First-principles data

Sc3YLa2O9 (space group P4/mmm)
functional: r2SCAN
direction-averaged hole mass mh (harmonic mean): 0.745 m_0

2H graphite (carbon), +0.5% equibiaxial strain in (0001)
functional: LDA
lowest zone-center optical phonon frequency (negative if imaginary): 44.18 cm⁻¹

AlInTe2 (space group R-3m)
functional: PBE
average volume per atom: 29 Å³ per atom

GeTiO4 (space group P63mc)
functional: GW (G0W0@PBE)
theoretical band-gap energy: 7.0 eV

Al2AsSb (space group R3m), ε_biax = +2.4% in the (10-10) plane, all other strains zero
functional: LDA
remark: without LO-TO splitting
highest-frequency Γ mode without LO–TO splitting: 341 cm⁻¹

Cd6S5Se (space group P3m1)
functional: MACE-MPA-0 (machine-learned potential)
E_form: -0.6 eV atom⁻¹

pyrite-type magnesium ditelluride, -1.5% equibiaxial strain in (111)
functional: PBE
strain-induced change in total energy: 3.329 meV atom⁻¹
average in-plane stress (σxx + σyy)/2 (tensile > 0): -1.215 GPa

FeRuBi2O6 (space group R3)
functional: PET-OMat-S (machine-learned potential)
average volume per atom: 13 Å³ per atom

Zn3Cd5SSe7 (space group R3m), -2.4% equibiaxial strain in (0001)
functional: PBEsol
out-of-plane strain ε⊥ for the (0001) orientation: 1.993 %

RbC8 (rubidium graphite) (space group Fddd), uniaxial strain ε = +2.4% along [010]
functional: revPBE
remark: doubtful
DOS near EF (about ±0.4 eV): 0.184 states/eV per atom

Cu8Ni3Co (space group Pm-3m)
functional: revPBE
net spin moment: 0.1 μB per atom

Ti2ZrHfO8 (space group P422), uniaxial strain ε = -4.5% along [110]
functional: PBEsol
strain-induced change in total energy: 13.00 meV atom⁻¹
uniaxial normal stress (compression negative): -8.776 GPa